Computed values

With r2SCAN+rVV10, we obtain for a C atom (in C5H7O2; bonded to 3 H and C; one of 2 alike) of reacted acetylacetone (enol) (split into C5H7O2 (on Zn) and H (on O)) on fluorinated wurtzite ZnO(10-10), with 11.9 F per nm² (coverage 0.75 per nm²) (remark: the surface is metastable, as it has a lower form; other products may be lower) a r(C-H) of 1.09 Å, a C–C bond length of 1.49 Å and a vertical offset Δz from the highest non-H atom of the pre-adsorption surface of 1.1 Å.
With r2SCAN+rVV10, we obtain for a C atom (in CH3O; bonded to 3 H and O) of reacted MeOH (split into CH3O (on Al) and H (on O)) on bare amorphous Al2O3 (coverage 0.90 per nm²) (remark: one small patch, and a learned potential made the glass; other products may be lower) a r(C-H) of 1.09 Å, a r(C-O) of 1.42 Å and a vertical offset Δz from the highest non-H atom of the pre-adsorption surface of 1.9 Å.
Calculations on a C atom (bonded to H and 2 C; one of 3 alike) of intact adsorbed Sc(MeCp)3 on (101)-oriented α-cristobalite SiO<sub>2</sub> with a single-silanol surface concentration of 4.9 × 10¹⁴ cm⁻² (coverage 0.61 per nm²) with r2SCAN+rVV10 (remark: partly dissociated, with a bond stretched by over 18%) yield a r(C-H) of 1.08 Å, a length of the shortest carbon–carbon bond of 1.40 Å, a longest C–C bond length of 1.43 Å and a vertical offset Δz from the highest non-H atom of the pre-adsorption surface of 2.3 Å.
With r2SCAN+rVV10, we obtain for a C atom (bonded to 3 H and C; C-C 1.49 Å) of intact adsorbed acetylacetone (enol) on clean β-Ga<sub>2</sub>O<sub>3</sub>(010) slab (coverage 0.73 per nm²) (remark: the surface is metastable, as it has a lower form; at best metastable, as a reacted form is lower; a bond of the surface opens) a r(C-H) of 1.09 Å and a vertical offset Δz from the highest non-H atom of the pre-adsorption surface of 2.8 Å.